Simulation summary

## amorphous InGaZnO4, Ga atom (bonded to 6 O; 3.79 Å from the defect) at interstitial H (charge +1; as a hydroxyl; nearest metals Ga at 2.4 Å, Zn at 2.4 Å, Zn at 2.5 Å, Zn at 2.8 Å and Ga at 2.9 Å)
r2SCAN results
remark: not checked against measurements; a learned potential made the glass; without the cell's charged background, about 0.2 eV higher per unit of positive charge; with the core hole its sign may differ
initial-state Ga 1s binding energy relative to the average for gallium in the defect-free film: 0.05 eV
Ga 1s binding energy shift in the initial-state approximation, relative to the same atom without the defect: -0.10 eV